DFT (r2SCAN) gives PrRu4Sb12 (Im-3) a ΔE_f of -0.38 eV/atom.
r²SCAN+rVV10 gives CuCd2InS4 (I-42m, no. 121) a ΔE_f of -0.70 eV/atom.
DFT (r2SCAN) predicts that Y3Pt2Zn3 (Cmcm) has a ΔE_f of -0.85 eV/atom.
DFT (r2SCAN) gives RePt2 (Immm, no. 71) a ΔE_f of -0.11 eV/atom.
HSE06+D3 predicts that BiO(CH4N2)(CH4PO3N2)(CH5PO3N2)2(OH)2 (P1, no. 1) has a ΔE_f of -0.79 eV/atom.
r²SCAN+rVV10 gives ordered Mg0.5Hg0.5Se (Pmn21, no. 31) a ΔE_f of -0.83 eV/atom.
r²SCAN+rVV10 predicts that BiScO4 (Cmmm, no. 65) has a ΔE_f of -2.20 eV/atom.
r²SCAN+rVV10 gives Ni2BiS (Pmma, no. 51) a ΔE_f of -0.25 eV/atom.
r²SCANh predicts that Sb3AsTe6 (P21/m, no. 11) has a ΔE_f of -0.06 eV/atom.
r²SCAN+U+rVV10 predicts that Zn2WO4 (C2/c, no. 15) has a ΔE_f of -1.70 eV/atom.
DFT (r2SCAN) gives ordered Ba0.8Sr0.2SnO3 (P4/mmm, no. 123) a ΔE_f of -2.46 eV/atom.
hybrid DFT (HSE06) gives InGaN2 (I-42d) a ΔE_f of -0.21 eV/atom.
DFT (r2SCAN) gives CeCuAl (P-62m, no. 189) a ΔE_f of -0.36 eV/atom.
DFT (r2SCAN) gives rock-salt HoSb a ΔE_f of -1.37 eV/atom.
DFT (r2SCAN) gives Ta5Ge3 (I4/mcm, no. 140) a ΔE_f of -0.42 eV/atom.
DFT (r2SCAN) predicts that Sc2C (R-3m, no. 166) has a ΔE_f of -0.58 eV/atom.
DFT (r2SCAN) predicts that Mg6Bi2PN (Fm-3m) has a ΔE_f of -0.57 eV/atom.
hybrid DFT (HSE06) predicts that Zn4BeS5 (I-4, no. 82) has a ΔE_f of -1.00 eV/atom.
DFT (r2SCAN) gives Cd31VSe32 (C2/m, no. 12) a ΔE_f of -0.67 eV/atom.
r²SCAN+rVV10 predicts that Ag16AuSn7Se16S8 (Pm, no. 6) has a ΔE_f of -0.22 eV/atom.
r²SCAN+rVV10 gives HfZr4N4 (C2/m, no. 12) a ΔE_f of -1.81 eV/atom.
r²SCAN+rVV10 gives spinel La2CdSe4 a ΔE_f of -1.77 eV/atom.
DFT (r2SCAN) predicts that AuAlO2 (R-3m) has a ΔE_f of -2.09 eV/atom.
DFT-PBEsol gives Nb4SnC3 (P63/mmc, no. 194) a ΔE_f of -0.59 eV/atom.
r²SCAN+U gives Sr2LaFe2O7 (I4/mmm) a ΔE_f of -2.65 eV/atom.
DFT-PBEsol predicts that body-centered cubic Nb has a ΔE_f of 0.00 eV/atom.
DFT-PBEsol predicts that WFeP (Pnma, no. 62) has a ΔE_f of -0.57 eV/atom.
DFT (r2SCAN) gives K2CrO3 (C2/c) a ΔE_f of -2.06 eV/atom.
DFT (r2SCAN) predicts that CaPdAs (Pnma) has a ΔE_f of -1.04 eV/atom.
hybrid DFT (HSE06) gives AsPO5 (P212121, no. 19) a ΔE_f of -1.66 eV/atom.
DFT (r2SCAN) predicts that Mn2Si (P63/mmc) has a ΔE_f of -0.26 eV/atom.
DFT (r2SCAN) predicts that Rh7Ga (Fm-3m, no. 225) has a ΔE_f of -0.18 eV/atom.